We ran r2SCAN+rVV10 on wurtzite AlN with Ga on 4.17% of the cation sites and Gd on 4.17% of the cation sites (stress-free, one quasi-random Al44Ga2Gd2N48 cell) and found that its vL along c at constant D is 10.18 km/s.
We ran HSE06 hybrid DFT on silicon-doped wurtzite Zn₀.₆₇Mg₀.₃₃O (2.08% of the cation sites) with 2.08% compensating cation vacancies (stress-free, Zn₃₀Mg₁₆SiO₄₈ SQS supercell, one configuration) (remark: not checked against measurements) and found that its vL along c at constant D is 6.72 km/s.
When GaN (wurtzite), Sr content 25% and Ti content 25% of cation sites (stress-free, Ga₂₄Sr₁₂Ti₁₂N₄₈ SQS supercell, one configuration) is calculated with r2SCAN+rVV10 (remark: not checked against measurements), the vL along c at constant D is 6.39 km/s.
We ran r2SCAN meta-GGA on ZnO (wurtzite), Li content 8.33% and Y content 8.33% of cation sites (stress-free, Zn₄₀Li₄Y₄O₄₈ SQS supercell, one configuration) (remark: not checked against measurements) and found that its vL along c at constant D is 5.81 km/s.
We ran r2SCAN meta-GGA on ZnO (wurtzite), Li content 16.7% and Ga content 16.7% of cation sites (stress-free, Zn₃₂Li₈Ga₈O₄₈ SQS supercell, one configuration) (remark: not checked against measurements) and found that its vL along c at constant D is 6.14 km/s.
When wurtzite-structure ZnO with 25% of its cation sites occupied by Ca ((0001) epitaxial film, +3% biaxial strain, alloy modeled by one Zn₃₆Ca₁₂O₄₈ SQS) is calculated with r2SCAN+rVV10 (remark: not checked against measurements), the vL along c at constant D is 5.75 km/s.
We ran HSE06 hybrid DFT on wurtzite ZnO with Zr on 2.08% of the cation sites and compensating vacancies on 2.08% of the cation sites (stress-free, one quasi-random Zn46ZrO48 cell) (remark: not checked against measurements) and found that its vL along c at constant D is 6.07 km/s.
When ZnO (wurtzite), Na content 8.33% and Sc content 8.33% of cation sites (stress-free, Zn₄₀Na₄Sc₄O₄₈ SQS supercell, one configuration) is calculated with DFT (PBEsol) (remark: not checked against measurements), the vL along c at constant D is 5.92 km/s.
When GaN (wurtzite), Ca content 4.17% and Ge content 4.17% of cation sites (stress-free, Ga₄₄Ca₂Ge₂N₄₈ SQS supercell, one configuration) is calculated with DFT (PBEsol) (remark: not checked against measurements), the vL along c at constant D is 7.76 km/s.